Computed values

Calculations on the band of the antisymmetric C-H stretch of CH3 bonded to Si (6 modes per cell) at the reacting site after the step SiMe3(NMe2) → SiMe3* + NMe2* on W(110), with half a layer of O in threefold hollows (2×1) (1.1 nm² cell) with DFT-PBEsol (remark: such values missed their lab check in r2SCAN+rVV10; the product may have lower forms) yield a harmonic wavenumber (intensity-weighted mean) of 3031 cm-1.